r²SCAN predicts that a single germanium vacancy near the boundary between SiO2 and (110) Si0.75Ge0.25 pseudomorphically strained to silicon (Si0.75Ge0.25 side of interface 2, depth 2.6 Å, 4 Si first neighbours) (remark: one site in one model; includes a wider rearrangement of the stack; the defect moves or rebonds away from this site; not converged with the cell's size; the same calculation in HSE06 missed its lab check) has a Fermi level position above the Si0.75Ge0.25 VBM where the stable charge state changes between 0 and -1 of 0.29 eV.
HSE06 gives S on Si's site near the interface of pseudomorphic Si0.75Ge0.25 on Si(001) (3.4 Å into the Si from interface 1) (remark: one site in one model; this method missed its lab check) a Fermi level position above the Si0.75Ge0.25 VBM where the stable charge state changes between +2 and +1 of 0.24 eV and a Fermi level position above the Si0.75Ge0.25 VBM where the stable charge state changes between +1 and 0 of 0.66 eV.
HISS predicts that interstitial O near the interface of HfO2/SiO2 on Si0.75Ge0.25(001) strained to Si (0.0 Å into the Si0.75Ge0.25 from interface 1, the upper (001) face of Si0.75Ge0.25 against SiO2, bonded to 2 Si at charge 0, bonded to 2 Si at charge -2) (remark: one site in one model; one charge is only metastable; its rebonding leaves an atom further out short of a bond; not converged with the cell's size; the same calculation in HSE06 missed its lab check) has a Fermi level position above the Si0.75Ge0.25 VBM where the stable charge state changes between -1 and -2 of 1.31 eV.